DFT results

InGa2Sb3 (Imm2), -1% biaxial strain in the (001) plane | DFT-PBEsol | d_max from Sb to its first coordination shell: 2.810 Å | strain perpendicular to the (001) plane: 0.966 %
HfPtSSe3, two-dimensional crystal, strained +2% along both in-plane axes | DFT-PBEsol | elastic strain energy: 7.471 meV atom⁻¹ | avg. in-plane σ2D (tension > 0): 1.624 N/m
Ti4Nb3Al9 (P4/mmm, no. 123), -1% isotropic strain within the (001) plane | DFT-PBEsol | strain perpendicular to the (001) plane: 0.885 %
MgCu2ZrO4 (P-6m2, no. 187) | DFT-PBE | formation energy from the elements: -1.71 eV per atom
ordered In0.5Ga0.5Se, two-dimensional crystal | HSE06@PBE (remark: doubtful) | VBM depth below vacuum: 6.30 eV
rock-salt NbC | optB88-vdW | average DOS within approximately ±0.2 eV of the Fermi level: 0.381 states/eV per atom | mean Fermi speed: 7.847 10⁵ m/s | shear modulus (VRH average): 196.3 GPa | E_Hill: 482.7 GPa | elastic stiffness coefficient c11: 645.9 GPa | elastic stiffness coefficient c12: 123.4 GPa [expt.: shear modulus 167 GPa (average shear modulus), Young's modulus 580 GPa, C11 620 GPa (rock salt, single crystal), C12 200 GPa (rock salt, single crystal)]
ordered In1.5Al0.5O3 (R3, no. 146) | DFT-PBE (remark: without LO-TO splitting) | highest-frequency Γ mode without LO–TO splitting: 607 cm-1
In3As2Sb (I-4m2, no. 119) | MACE-MPA-0 (machine-learned potential) | V/N: 31.8 Å³ per atom